Computed values

AuSnTe$_4$ (P2/m, #10) was studied in r2SCAN+rVV10, where its band centre from the Fermi level (filled shells, Te 5s) equals -11.56 eV, its electrons per atom (filled shells, Te 5p) equals 4.2 and its band centre from the Fermi level (filled shells, Te 5p) equals -3.07 eV.

Within r2SCAN+rVV10, CsMgAsCl$_6$ (P312, #149) is found to have a mean Bader basin volume (Cs) of 38.6 Å³, a mean Bader basin volume (Mg) of 5.5 Å³, a mean Bader basin volume (As) of 13.9 Å³ and a mean Bader basin volume (Cl) of 32.1 Å³.

Ni$_2$RuGa$_3$ (P4/mmm, #123) was studied in r2SCAN meta-GGA, where its formation energy equals -0.37 eV per atom.

C$_{14}$H$_{11}$Br$_2$Cu$_2$N$_5$ (P-1, #2) was studied in r2SCAN+rVV10, where its electron effective mass equals 5.50 electron masses.